rev-vdW-DF2//r2SCAN+rVV10 gives the reaction O-AlMe(OiPr)* + O3 → O-Al(OiPr)(CH2-OOOH)* (oxidant's insertion; following O-H* + AlMe2(OiPr) → O-AlMe(OiPr)* + CH4; the grafted Al is bonded to one O and one OH of the surface) on α-cristobalite SiO2(101) with single silanols (one OH per surface Si) at 4.9 per nm² (1.63 nm² simulation cell) (remark: not checked against measurements; one determinant describes ozone poorly) an activation energy from the adsorbed state of 0.68 eV, an E_TS relative to separated reactants of 0.32 eV, an activation energy of the reverse reaction of 1.92 eV and an overall reaction barrier, maximum energy rise from any state to a subsequent state of 0.68 eV.

r2SCAN+rVV10 gives the reaction Cl* + H* → HCl(g) (recombinative desorption) at neighbouring atoms of two dimers in one row (Si-Cl and Si-H) on otherwise clean Si(001)-2×1, calculated in a cell of four dimers (1.18 nm² simulation cell) (remark: this method missed its lab check on barriers; no saddle was found) an activation energy barrier (E_a) of 2.80 eV.